Formula & Symmetry & Case & Theory & Remark & Result \\
\hline
β-Ga2O3 & - & Hf substituting for Ga adjacent to In substituting for Ga, charge +1, on the Ga site with 6 O at 1.94 to 2.07 Å, atom: In with 6 O at 2.06 to 2.23 Å, part of the defect & HSE06 ΔSCF on r²SCAN geometries & such values missed their lab check, which had only other elements & In 3d core-level shift with respect to In_Ga in the 0 charge state 0.44 eV \\
Ta(110)/w-Ga0.67Sc0.33N(0001)/Ta(110) capacitor in short circuit & - & 8 cation layers, ordered zigzag-chain alloy, bcc Ta electrodes lattice-matched to the film, monodomain & RPBE on r²SCAN+rVV10 geometries & the same calculation in r2SCAN+rVV10 missed its lab check; the electrode is strained by up to 6.4%; an interface reacted; rough, as the potential in the film isn't linear; includes any change in the interface's bonding & electron barrier with polarization pointing away from the electrode minus that with it pointing toward the electrode 0.12 eV \\
bixbyite In2O3 & Ia-3 & Os on In's site, charge +3, spin 1, on the In site with 6 O at a mean 2.19 Å, about C2 symmetry, nucleus: In with 6 O at 2.10 to 2.34 Å, 3.41 Å from the atom with the most spin, mean of 2 alike & PBEsol on HSE06 geometries & - & ¹¹⁵In nuclear quadrupole coupling constant 177 MHz; net spin within the atom's Voronoi cell 0.014 electrons \\
Ta substituting for Cu in amorphous Cu50Zr50 & - & mean of the per-site values & PBEsol on r²SCAN geometries & not checked against measurements; a learned potential made the glass & site-substitution energy against elemental bulk Ta and Cu 1.18 eV \\